Simulation summary

Task: estimate the r2SCAN meta-GGA result for HfGeSi4N8 [I-4, no. 82] (remark: doubtful: it includes the strain energy of another functional's geometry).
Answer: alloy formation enthalpy from the I-42d parent compounds GeSi2N4 and HfSi2N4 67.66 meV/atom